K3Tl2AgBr6 in C2/m | r2SCAN+rVV10 | mean net atomic charge of K from Bader analysis 0.83 e | mean net atomic charge of Tl from Bader analysis 0.66 e | mean net atomic charge of Ag from Bader analysis 0.55 e | mean net atomic charge of Br from Bader analysis -0.73 e
BeLa<sub>2</sub>SrO<sub>5</sub> in Pna2<sub>1</sub>, #33 | r²SCAN | mean net atomic charge of Sr from Bader analysis 1.56 e | mean net atomic charge of La from Bader analysis 2.10 e | mean net atomic charge of Be from Bader analysis 1.74 e | mean net atomic charge of O from Bader analysis -1.50 e
Ga<sub>11</sub>Ag<sub>3</sub> in Cm, #8 | r²SCAN | mean net atomic charge of Ag from Bader analysis -0.28 e | mean net atomic charge of Ga from Bader analysis 0.08 e
HfCu<sub>2</sub>Si in Cmcm, #63 | r²SCAN | mean net atomic charge of Cu from Bader analysis -0.51 e | mean net atomic charge of Hf from Bader analysis 1.65 e | mean net atomic charge of Si from Bader analysis -0.64 e
BiAg<sub>2</sub>SbSe<sub>4</sub> in Imma, #74 | r²SCAN | mean net atomic charge of Ag from Bader analysis 0.41 e | mean net atomic charge of Bi from Bader analysis 1.11 e | mean net atomic charge of Sb from Bader analysis 0.98 e | mean net atomic charge of Se from Bader analysis -0.73 e
Sr<sub>2</sub>AsN<sub>2</sub> in C2/m, #12 | r²SCAN | mean net atomic charge of Sr from Bader analysis 1.46 e | mean net atomic charge of As from Bader analysis -1.90 e | mean net atomic charge of N from Bader analysis -0.52 e
CuGePSe in R3m | r²SCAN | mean net atomic charge of Cu from Bader analysis 0.39 e | mean net atomic charge of Ge from Bader analysis 0.76 e | mean net atomic charge of P from Bader analysis -0.53 e | mean net atomic charge of Se from Bader analysis -0.62 e
GaInNiO<sub>4</sub> in Imma, #74 | r2SCAN+U | mean net atomic charge of Ni from Bader analysis 1.32 e | mean net atomic charge of In from Bader analysis 1.96 e | mean net atomic charge of Ga from Bader analysis 1.93 e | mean net atomic charge of O from Bader analysis -1.30 e
NiCr in P4/mmm, #123 | r²SCAN | mean net atomic charge of Cr from Bader analysis 0.58 e | mean net atomic charge of Ni from Bader analysis -0.58 e
FeYGe<sub>3</sub> in Cmcm, #63 | r²SCAN | mean net atomic charge of Y from Bader analysis 1.70 e | mean net atomic charge of Fe from Bader analysis 0.19 e | mean net atomic charge of Ge from Bader analysis -0.63 e
AgRh<sub>5</sub>Sc<sub>2</sub>B<sub>2</sub> in P4/mbm, #127 | r²SCAN | mean net atomic charge of Sc from Bader analysis 1.66 e | mean net atomic charge of Rh from Bader analysis -0.60 e | mean net atomic charge of Ag from Bader analysis -0.18 e | mean net atomic charge of B from Bader analysis -0.07 e
Zr<sub>20</sub>Si<sub>13</sub> in P2/m, #10 | r²SCAN | mean net atomic charge of Zr from Bader analysis 1.21 e | mean net atomic charge of Si from Bader analysis -1.86 e
Au<sub>2</sub>ScSr in Fm-3m, #225 | r²SCAN | mean net atomic charge of Sr from Bader analysis 1.33 e | mean net atomic charge of Sc from Bader analysis 1.57 e | mean net atomic charge of Au from Bader analysis -1.45 e
Ga<sub>3</sub>Rh<sub>4</sub>Mg in R-3m, #166 | r²SCAN | mean net atomic charge of Mg from Bader analysis 1.61 e | mean net atomic charge of Rh from Bader analysis -0.84 e | mean net atomic charge of Ga from Bader analysis 0.58 e
AlW<sub>5</sub> in Cmmm, #65 | r²SCAN | mean net atomic charge of W from Bader analysis -0.29 e | mean net atomic charge of Al from Bader analysis 1.44 e
Au<sub>4</sub>CuPd in C2/m, #12 | r²SCAN | mean net atomic charge of Pd from Bader analysis 0.02 e | mean net atomic charge of Cu from Bader analysis 0.40 e | mean net atomic charge of Au from Bader analysis -0.11 e
Ag2CrF6 in P-1 | r2SCAN+U | mean net atomic charge of Ag from Bader analysis 0.90 e | mean net atomic charge of Cr from Bader analysis 2.26 e | mean net atomic charge of F from Bader analysis -0.68 e
PdPbBaF<sub>6</sub> in Aea2, #41 | r²SCAN | mean net atomic charge of Ba from Bader analysis 1.73 e | mean net atomic charge of Pb from Bader analysis 1.64 e | mean net atomic charge of Pd from Bader analysis 1.14 e | mean net atomic charge of F from Bader analysis -0.75 e
Ag<sub>2</sub>RuMg<sub>8</sub> in Immm, #71 | r²SCAN | mean net atomic charge of Mg from Bader analysis 1.41 e | mean net atomic charge of Ru from Bader analysis -5.29 e | mean net atomic charge of Ag from Bader analysis -3.01 e
InNb<sub>3</sub> in P4/mmm, #123 | r²SCAN | mean net atomic charge of Nb from Bader analysis 0.22 e | mean net atomic charge of In from Bader analysis -0.65 e
Pd<sub>6</sub>MgP in R-3, #148 | r²SCAN | mean net atomic charge of Mg from Bader analysis 1.60 e | mean net atomic charge of Pd from Bader analysis -0.34 e | mean net atomic charge of P from Bader analysis 0.42 e
GaHfRh<sub>2</sub> in P4/mmm, #123 | r²SCAN | mean net atomic charge of Rh from Bader analysis -1.00 e | mean net atomic charge of Hf from Bader analysis 1.76 e | mean net atomic charge of Ga from Bader analysis 0.25 e
SrAgAuSn2 in I-4m2 | r²SCAN | mean net atomic charge of Sr from Bader analysis 1.44 e | mean net atomic charge of Ag from Bader analysis -0.35 e | mean net atomic charge of Au from Bader analysis -0.90 e | mean net atomic charge of Sn from Bader analysis -0.09 e
GaRuV<sub>6</sub> in Pm-3, #200 | r²SCAN | mean net atomic charge of V from Bader analysis 0.53 e | mean net atomic charge of Ru from Bader analysis -2.02 e | mean net atomic charge of Ga from Bader analysis -1.15 e